Computed values

r2SCAN gives Zr2MoZn (space group #123) an interband part of Im ε(ω) at a photon energy of 3 eV of 26 and an interband part of Im ε(ω) at a photon energy of 5 eV of 10.
r2SCAN predicts that La4CS3 (space group P2/c) has an interband part of Im ε(ω) at a photon energy of 3 eV of 3.1 and an interband part of Im ε(ω) at a photon energy of 5 eV of 5.4.
r2SCAN predicts that Sc6Mg2ON (space group #225) has an interband part of Im ε(ω) at a photon energy of 3 eV of 15 and an interband part of Im ε(ω) at a photon energy of 5 eV of 6.5.
r2SCAN predicts that Ba3Pt7Al2 (space group #166) has an interband part of Im ε(ω) at a photon energy of 3 eV of 9.6 and an interband part of Im ε(ω) at a photon energy of 5 eV of 6.5.
r2SCAN predicts that SrZnSi (space group #194) has an interband part of Im ε(ω) at a photon energy of 3 eV of 8.0 and an interband part of Im ε(ω) at a photon energy of 5 eV of 6.4.
r2SCAN gives TbCu2Si2 (space group I4/mmm) an interband part of Im ε(ω) at a photon energy of 0.5 eV of 17, an interband part of Im ε(ω) at a photon energy of 0.75 eV of 18, an interband part of Im ε(ω) at a photon energy of 1 eV of 16, an interband part of Im ε(ω) at a photon energy of 1.25 eV of 16, an interband part of Im ε(ω) at a photon energy of 1.5 eV of 19 and an interband part of Im ε(ω) at a photon energy of 2 eV of 18.
r2SCAN predicts that Sr2MgZn5 (space group #63) has an interband part of Im ε(ω) at a photon energy of 0.5 eV of 123, an interband part of Im ε(ω) at a photon energy of 0.75 eV of 68, an interband part of Im ε(ω) at a photon energy of 1 eV of 42, an interband part of Im ε(ω) at a photon energy of 1.25 eV of 26, an interband part of Im ε(ω) at a photon energy of 1.5 eV of 17 and an interband part of Im ε(ω) at a photon energy of 2 eV of 12.
r2SCAN gives Fe4Co2GeSi (space group #115) an interband part of Im ε(ω) at a photon energy of 0.5 eV of 10, an interband part of Im ε(ω) at a photon energy of 0.75 eV of 3.9, an interband part of Im ε(ω) at a photon energy of 1 eV of 4.0, an interband part of Im ε(ω) at a photon energy of 1.25 eV of 17, an interband part of Im ε(ω) at a photon energy of 1.5 eV of 22 and an interband part of Im ε(ω) at a photon energy of 2 eV of 31.
r2SCAN predicts that CaRh2GaSn (space group P4/nmm) has an interband part of Im ε(ω) at a photon energy of 0.5 eV of 80, an interband part of Im ε(ω) at a photon energy of 0.75 eV of 46, an interband part of Im ε(ω) at a photon energy of 1 eV of 34, an interband part of Im ε(ω) at a photon energy of 1.25 eV of 25, an interband part of Im ε(ω) at a photon energy of 1.5 eV of 20 and an interband part of Im ε(ω) at a photon energy of 2 eV of 16.
r2SCAN gives V6Mo5Al (space group Immm) an interband part of Im ε(ω) at a photon energy of 3 eV of 24 and an interband part of Im ε(ω) at a photon energy of 5 eV of 14.
r2SCAN gives Hf2Cr3Ir (space group #194) an interband part of Im ε(ω) at a photon energy of 3 eV of 19 and an interband part of Im ε(ω) at a photon energy of 5 eV of 9.9.
r2SCAN predicts that SrLaMg2Ni (space group #123) has an interband part of Im ε(ω) at a photon energy of 0.5 eV of 31, an interband part of Im ε(ω) at a photon energy of 0.75 eV of 29, an interband part of Im ε(ω) at a photon energy of 1 eV of 26, an interband part of Im ε(ω) at a photon energy of 1.25 eV of 20, an interband part of Im ε(ω) at a photon energy of 1.5 eV of 15 and an interband part of Im ε(ω) at a photon energy of 2 eV of 13.